Simulation summary

| Compound | Case | Functional | Remark | Relative energy with respect to the ferroelectric Pca2_1 film [meV per formula unit] |
|---|---|---|---|---|
| Sc-doped tetragonal (P42/nmc) Hf0.5Zr0.5O2 with Sc on 12.5% of cation sites and compensating vacancies on 3.12% of O sites | in-plane lattice fixed to the polar phase's (111) plane at 0% biaxial strain, most stable orientation of this phase, one Hf14Zr14Sc4O62 special quasirandom structure | LDA | the same calculation in r2SCAN+rVV10 missed its lab check | -8.2 |
| tetragonal (P42/nmc) HfO2 with uncompensated vacancies on 1.56% of the O sites | clamped to the polar phase's (001) plane at 0% biaxial strain, in its own lowest orientation, Hf32O63 cell | r2SCAN | the same calculation in r2SCAN+rVV10 missed its lab check | 82.4 |
| ZrO2 in the monoclinic P21/c phase | epitaxial constraint: polar phase (011), biaxial strain 0%, orientation chosen by lowest energy for this phase | r2SCAN+rVV10 | not checked against measurements | 65.3 |
| HfO2 (polar orthorhombic Pca2₁) doped with Gd on 6.25% of the cation sublattice and charge-balanced by vacancies on 1.56% of O sites | in-plane lattice fixed to the polar phase's (111) plane at +3% biaxial strain, most stable orientation of this phase, one Hf30Gd2O63 special quasirandom structure | LDA | not checked against measurements | 0.0 |
| La-doped tetragonal (P42/nmc) ZrO2 with La on 6.25% of cation sites and compensating vacancies on 1.56% of O sites | in-plane lattice fixed to the polar phase's (111) plane at -2% biaxial strain, most stable orientation of this phase, one Zr30La2O63 special quasirandom structure | r2SCAN | the same calculation in r2SCAN+rVV10 missed its lab check | -20.6 |
| Gd-doped monoclinic ZrO2 (P21/c) with Gd on 12.5% of cation sites and charge-compensating vacancies on 3.12% of O sites | in-plane lattice fixed to the polar phase's (001) plane at 0% biaxial strain, most stable orientation of this phase, one Zr28Gd4O62 special quasirandom structure | r2SCAN | not checked against measurements; a more distorted form of the stress-free polar phase is lower | -30.6 |
| polar Pca2₁ phase of HfO2 with 6.25 cat.% Al and 6.25 cat.% Ta | in-plane lattice fixed to the polar phase's (001) plane at -2% biaxial strain, most stable orientation of this phase, one Hf28Al2Ta2O64 special quasirandom structure | r2SCAN+rVV10 | not checked against measurements | -14.0 |
| monoclinic (P21/c) Hf0.5Zr0.5O2 with Ce on 12.5% of the cation sites | clamped to the polar phase's (001) plane at 0% biaxial strain, in its own lowest orientation, one quasi-random Hf14Zr14Ce4O64 cell | PBEsol | not checked against measurements | -22.1 |
| Y-doped tetragonal (P42/nmc) HfO2 with Y on 6.25% of cation sites and compensating vacancies on 1.56% of O sites | in-plane lattice fixed to the polar phase's (001) plane at 0% biaxial strain, most stable orientation of this phase, one Hf30Y2O63 special quasirandom structure | PBEsol | the same calculation in r2SCAN+rVV10 missed its lab check; the tetragonal cell is distorted, and is tetragonal only on average | 41.3 |
| Hf0.5Zr0.5O2 (polar orthorhombic Pca2₁) doped with Be on 3.12% of the cation sublattice and charge-balanced by vacancies on 1.56% of O sites | in-plane lattice fixed to the polar phase's (001) plane at +2% biaxial strain, most stable orientation of this phase, one Zr16Hf15BeO63 special quasirandom structure | r2SCAN+rVV10 | not checked against measurements | -16.0 |
| non-polar Pbcn phase of Hf0.5Zr0.5O2 with 6.25% of the cations replaced by Sn | in-plane lattice fixed to the polar phase's (001) plane at 0% biaxial strain, most stable orientation of this phase, one Hf15Zr15Sn2O64 special quasirandom structure | HSE06 on r2SCAN+rVV10 geometries | not checked against measurements | 10.2 |
| Sc-doped monoclinic HfO2 (P21/c) with Sc on 6.25% of cation sites and charge-compensating vacancies on 1.56% of O sites | in-plane lattice fixed to the polar phase's (111) plane at 0% biaxial strain, most stable orientation of this phase, one Hf30Sc2O63 special quasirandom structure | LDA | not checked against measurements; the monoclinic phase is strongly distorted | 53.7 |
| antipolar o-ZrO2 (Pbca) with Ti substituted at 12.5% of the cation sites | in-plane lattice fixed to the polar phase's (001) plane at 0% biaxial strain, most stable orientation of this phase, one Zr28Ti4O64 special quasirandom structure | HSE06 on r2SCAN+rVV10 geometries | not checked against measurements | 9.7 |
| antipolar Hf0.5Zr0.5O2 (Pbca, No. 61) with 3.12% N occupancy of the anion positions and 1.56% of the O positions unoccupied to compensate | in-plane lattice fixed to the polar phase's (001) plane at -2% biaxial strain, most stable orientation of this phase, one Hf16Zr16O61N2 special quasirandom structure | r2SCAN+rVV10 | not checked against measurements | -45.3 |
| Sr-doped monoclinic Hf0.5Zr0.5O2 (P21/c) with Sr on 3.12% of cation sites and charge-compensating vacancies on 1.56% of O sites | in-plane lattice fixed to the polar phase's (111) plane at -1% biaxial strain, most stable orientation of this phase, one Zr16Hf15SrO63 special quasirandom structure | r2SCAN+rVV10 | not checked against measurements; the monoclinic phase is strongly distorted | 38.7 |
| lanthanum- and niobium-codoped HfO2, space group Pbcn (No. 60), cation-site fractions 6.25% La and 6.25% Nb | in-plane lattice fixed to the polar phase's (001) plane at -2% biaxial strain, most stable orientation of this phase, one Hf28La2Nb2O64 special quasirandom structure | r2SCAN+rVV10 | not checked against measurements | 12.3 |